According to a learned potential, on a structure that the potential relaxed and DFT didn't, Sc$_{3}$Zr$_{2}$Ge$_{4}$Te [Pmmn] has a V$_{MLIP}$ (MLIP-relaxed geometry, not DFT-relaxed) of 19.80 Å³ per atom, a MLIP formation energy (MLIP-relaxed structure, no DFT relaxation) of -0.940 eV atom⁻¹ and a ML-potential decomposition energy (negative if stable, structure relaxed by the potential and not by DFT) of 36 meV atom⁻¹.
At the a learned potential, on a structure that the potential relaxed and DFT didn't level, lead orthogermanate [P4$_{2}$/mbc] shows a V$_{MLIP}$ (MLIP-relaxed geometry, not DFT-relaxed) of 15.08 Å³ per atom, a MLIP formation energy (MLIP-relaxed structure, no DFT relaxation) of -1.500 eV atom⁻¹ and a ML-potential decomposition energy (negative if stable, structure relaxed by the potential and not by DFT) of 31 meV atom⁻¹.